{"compound": "Ba2Sr2Zn", "space_group": "P4/mmm", "method": "DFT (LDA)", "volume [Å³ per atom]": 47.3}
{"compound": "CaZrHf2O7", "space_group": "C2, #5", "system": "biaxial ε∥ = -1%, (001) plane", "method": "PET-MAD-S 1.6 (machine-learned potential)", "energy relative to the unstrained cell [meV/atom]": 1.720, "mean in-plane stress, positive in tension [GPa]": -1.852}
{"compound": "WMoRu3Rh3", "space_group": "Amm2", "method": "r2SCAN+SOC", "calculated band gap [eV]": 0.00}
{"compound": "FeV2S6", "space_group": "C2/m, #12", "method": "rVV10", "density [g/cm³]": 3.686, "mean distance to the nearest neighbour [Å]": 2.286, "lattice constant a [Å]": 14.96, "lattice constant b [Å]": 3.235, "lattice constant c [Å]": 6.940, "β of the conventional cell [°]": 110.0}
{"compound": "3R-YCuO2", "system": "biaxial ε∥ = +1%, (11-20) plane", "method": "DFT-PBEsol", "remark": "without LO-TO splitting", "highest zone-center phonon frequency [cm⁻¹]": 659}
{"compound": "Zr2InS", "space_group": "R3m", "method": "DFT-PBEsol", "bulk modulus [GPa]": 111}
{"compound": "CoPtSi2", "space_group": "Pmc21, #26", "method": "DFT-r2SCAN", "resistivity at 300 K [μΩ cm]": 25.5}
{"compound": "Rb2VMnF6", "space_group": "Fm-3m, #225", "method": "DFT-PBEsol", "formation energy [eV per atom]": -2.54}
{"compound": "LaPbO2Br", "space_group": "I4mm", "system": "+2% biaxial strain in the (001) plane, other dimensions held", "method": "r2SCANh", "calculated band gap [eV]": 3.89}
{"compound": "Ta2WTi2C5", "space_group": "P3m1, #156", "method": "DFT-PBEsol", "density of states within about 0.2 eV of the Fermi level [states/eV per atom]": 0.582}
{"compound": "CrGa2Se4", "space_group": "P-3m1, #164", "system": "same cell size and shape as CrGa2S4", "method": "TM", "net magnetic moment [μB per atom]": 0.49}
{"compound": "BTe", "space_group": "Fmm2, #42", "method": "HSE06+D3(BJ)", "calculated smallest direct gap [eV]": 3.153}
{"compound": "Cs2SrZn2Se3S", "space_group": "Cm, #8", "method": "DFT-PBEsol", "mean electronic relative permittivity": 5.054, "long-wavelength refractive index (mean over directions)": 2.248}
{"compound": "LiThNS", "space_group": "R-3m", "method": "DFT-r2SCAN", "calculated band gap [eV]": 2.14}
{"compound": "Y2Pt3PdGa2", "space_group": "P3m1, #156", "method": "DFT-r2SCAN", "formation energy [eV per atom]": -1.10}
{"compound": "Y2LuAlO6", "space_group": "R-3, #148", "method": "DFT (LDA)", "calculated band gap [eV]": 3.99}